formula  system  method  remark  shortest bond length Si-Cl [Å]  longest bond length Si-Cl [Å]  bond length Si-Si [Å]  height above the adsorbate-free surface's top heavy atom [Å]
OH-terminated amorphous Al2O3 (7.2 OH nm⁻²)  Si atom (in Cl5Si2; bonded to 3 Cl and Si) of the adsorbed product of the step O-H* + Si2Cl6 → O-Si(SiCl3)Cl2* + HCl (SiCl3 = trichlorosilyl), coverage 0.90 per nm²  r2SCAN+rVV10  one small patch, and a learned potential made the glass; the surface is metastable, as it has a lower form; the product may have lower forms  2.04  2.05  2.35  1.3